Computed values

surface reaction O₃_ads → O₂_ads + O_ads on Ir(211) with 9.1 × 10¹⁴ cm⁻² of preadsorbed O, surface cell area 1.09 nm² by harmonic transition-state theory on optB88-vdW//rev-vdW-DF2 (remark: the same calculation in rev-vdW-DF2 missed its lab check on clean surfaces' barriers; the layer has a lower arrangement that the search missed; the layer rearranges into a higher form than its reference, and a lower one may exist; the search may have missed a lower arrangement of the layer; any barrier to entering the layer is left out; no saddle, as the path falls straight to the products) => log10 of the reaction probability per collision from the gas (300 °C, if the layer doesn't block it) 0.0
reaction MoH2Cp2* → MoHCp2* + H* on Mo(110) by harmonic transition-state theory on RPBE//rev-vdW-DF2 (remark: it probably has a faster way to split) => log10 of the reaction probability per collision from the gas (300 °C) 0.0
β-hydrogen elimination Ru(C2H5)Cp(CO)2* → Ru(C2H4)Cp(CO)2* + H* over Ru(101̄5) precovered with 4.1 C₂H₅ per nm², surface cell area 1.69 nm² by harmonic transition-state theory on optB88-vdW//rev-vdW-DF2 (remark: the same calculation in rev-vdW-DF2 missed its lab check on clean surfaces' barriers; any barrier to entering the layer is left out; may be too fast, as any rise to the separated fragments isn't counted) => log10 of the reaction probability per collision from the gas (300 °C, if the layer doesn't block it) 0.0